{"formula": "hexagonal rhenium diboride", "case": "(10-10) facet, slab thickness = 7.6 Å", "xc": "r2SCAN+D3(BJ)-ATM", "D(E) averaged from about 0.2 eV below to about 0.2 eV above EF [states/eV per atom]": 0.286}